DFT results

Calculations on ordered Cd0.6Zn0.4S [I-4m2] with GGA-PBEsol yield an E_form of -0.70 eV per atom.
Calculations on PtZnAg2 [P-6m2] with r2SCAN+SOC (remark: doubtful: it includes the strain energy of another functional's geometry) yield an E_form of -0.04 eV per atom.
With HSE06, we obtain for Cd2RuHf3 [P4/mmm] (remark: doubtful: it includes the strain energy of another functional's geometry) an E_form of -0.27 eV per atom.
With GGA-PBEsol, we obtain for Cu2NiPt [I4/mmm] an E_form of -0.06 eV per atom.